First-principles data

crystal & space group & case & theory & remark & result \\
\hline
fergusonite YTaO4 & C2/c, #15 & Re replacing Ta (Re_Ta), 1-in-4 replacement & DFT-PBEsol & - & net spin moment of the cell 2 μB; largest spin moment on one atom 0.923 μB \\
β-Al2TiO5 & Cmcm, #63 & Cr replacing Al (Cr_Al), 25% Cr-doped & DFT (r2SCAN) & - & net spin moment of the cell 3 μB; largest spin moment on one atom 2.465 μB \\
orthorhombic InGa4Te7 & Pmn2_1, #31 & neutral missing Te atom (V_Te) (site 3 of 4), simulation box of 24 atoms & DFT (r2SCAN) & doubtful & net spin moment of the cell 2 μB \\
monoclinic AgPb2ClBr4 & C2/m, #12 & Bi replacing Pb (Bi_Pb), 1-in-6 replacement & DFT-PBEsol & - & net spin moment of the cell 1 μB; largest spin moment on one atom 0.399 μB \\
nevskite (BiSe) & P-3m1, #164 & Nb replacing Bi (Nb_Bi) (site 1 of 3), 1-in-18 replacement & DFT (LDA) & doubtful: the moment doesn't fit the electron count, so bands are partly filled on this k-mesh & net spin moment of the cell 2.105 μB; largest spin moment on one atom 1.358 μB \\
chalcopyrite CdGeAs2 & - & Cr replacing Ge (Cr_Ge), 12.5% Cr-doped & DFT-PBEsol & - & net spin moment of the cell 2 μB; largest spin moment on one atom 2.191 μB \\
tetragonal PtS & P4_2/m, #84 & Re replacing Pt (Re_Pt) (site 2 of 3), 1-in-16 replacement & DFT (r2SCAN) & - & net spin moment of the cell 1 μB; largest spin moment on one atom 0.656 μB \\
triclinic In3GaAs3Sb & P1, #1 & neutral interstitial As (As_i), simulation box of 32 atoms & DFT-PBEsol & - & net spin moment of the cell 1 μB; largest spin moment on one atom 0.179 μB \\
Ga6P3As2Sb & Pmm2 & neutral Ga vacancy (site 1 of 6), 24-atom cell & DFT (r2SCAN) & doubtful: the moment doesn't fit the electron count, so bands are partly filled on this k-mesh & net spin moment of the cell 1.467 μB; largest spin moment on one atom 0.137 μB \\
monoclinic Lu2Ge2O7 & C2/m, #12 & neutral missing Ge atom (V_Ge), simulation box of 33 atoms & r2SCAN-L & - & net spin moment of the cell 4 μB; largest spin moment on one atom 0.754 μB \\
monoclinic HgZn7SeTe7 & Pm, #6 & Bi replacing Te (Bi_Te) (site 3 of 7), 1-in-14 replacement & MGGAC & doubtful & net spin moment of the cell 0.333 μB; largest spin moment on one atom 0.095 μB \\
orthorhombic BaLa2S4 & Cmcm, #63 & neutral missing S atom (V_S) (next to 3 La), simulation box of 28 atoms & DFT-PBEsol & doubtful: the moment doesn't fit the electron count, so bands are partly filled on this k-mesh & net spin moment of the cell 1.111 μB; largest spin moment on one atom 0.068 μB \\